Computed values

formula & symmetry & system & functional & remark & result \\
\hline
monoclinic Be2 F5 Rb1 & C2, No. 5 & - & DFT-r2SCAN & without LO-TO splitting & top optical phonon 969 cm-1 \\
MnGa2O4 & Fd-3m & - & r2SCAN+U & - & rms displacement along one axis at 298 K (Mn) 0.072 Å; rms displacement along one axis at 298 K (Ga) 0.065 Å; rms displacement along one axis at 298 K (O) 0.071 Å \\
tetragonal rubidium monouranate & I4/mmm, No. 139 & at a temperature of 300 K & DFT-r2SCAN & - & median speed (heat carriers along the worst direction) 2.0 km/s; median lifetime (heat carriers along the worst direction) 7.8 ps \\
cubic Hf1 O6 Sr2 Zr1 & Fm-3m, No. 225 & negative charge carriers (e⁻) & HSE06 + SOC & - & Seebeck coefficient at 900 K (doping 1e+18 per cm³) -667 μV/K; Seebeck coefficient at 900 K (doping 1e+19 per cm³) -469 μV/K; Seebeck coefficient at 900 K (doping 1e+20 per cm³) -277 μV/K; Seebeck coefficient at 900 K (doping 1e+21 per cm³) -119 μV/K \\
monoclinic Ca2 Mo1 O6 Zn1 & P2_1/c, No. 14 & at a temperature of 600 K & DFT-r2SCAN & - & frequency below which heat is carried in 100 nm grains (50%) 82 cm-1; frequency below which heat is carried in 100 nm grains (90%) 316 cm-1 \\
Cs2Au2SnS4 & Fddd & at 300 K & r2SCAN+rVV10 & - & median free path (heat carriers) 11 nm; median speed (heat carriers) 1.0 km/s; median lifetime (heat carriers) 9.0 ps \\
CuCrO2 & P63/mmc & at 600 K & r2SCAN+U & - & frequency below which heat is carried in 100 nm grains (50%) 162 cm-1; frequency below which heat is carried in 100 nm grains (90%) 304 cm-1 \\
Cd2SnSiP4 & I-4 & - & DFT-r2SCAN & signs depend on the cell's orientation & electrons' part of the Pockels coefficient (r41) -3.69 pm/V; electrons' part of the Pockels coefficient (r63) -3.70 pm/V; electrons' part of the Pockels coefficient (r51) 0.94 pm/V; electrons' part of the Pockels coefficient (r13) 0.94 pm/V \\
MgHgSn2P4 & I-4 & at 600 K & r2SCAN+rVV10 & - & frequency below which heat is carried in 100 nm grains (50%) 65 cm-1; frequency below which heat is carried in 100 nm grains (90%) 122 cm-1 \\
CH3NH3AsO2·H2O & P21 & - & r2SCAN+rVV10 & without LO-TO splitting & top optical phonon 3373 cm-1 \\
orthorhombic calcium thiosilicate & Pnma, No. 62 & - & DFT-r2SCAN & - & band gap's slope at 300 K (by thermal expansion) -0.02 meV/K; band gap's zero point shift (by thermal expansion) -2 meV; band gap's shift at 300 K (by thermal expansion) -7 meV \\
Na2SO4 & Cmcm & - & DFT-r2SCAN & - & vibrational free energy (50 K) 80 meV/atom; vibrational free energy (100 K) 78 meV/atom; vibrational free energy (200 K) 66 meV/atom; vibrational free energy (298 K) 47 meV/atom; vibrational free energy (600 K) -44 meV/atom; vibrational free energy (1000 K) -217 meV/atom \\